Task: estimate the TASK result for a V_O–H complex near the m-HfO2(001)/a-SiO2 interface (0.2 Å into the monoclinic HfO2 from interface 1) (remark: one site in one model; a metastable level in HSE06; the defect moves or rebonds away from this site; includes a wider rearrangement of the stack; its depth differs with its charge; the same calculation in HSE06 missed its lab check).
Answer: (+1/0) charge transition level above the VBM of monoclinic HfO2 4.75 eV and (0/-1) charge transition level above the VBM of monoclinic HfO2 4.25 eV